formula & symmetry & system & functional & remark & IP [eV] \\
\hline
NaTb(SO4)2·H2O & P3121 & (11-20) surface, ending in 2 O (out of 3 O) over O2H2 and NaS2O4, from the bulk band edges & r2SCAN meta-GGA & 4f levels left out & 7.95 \\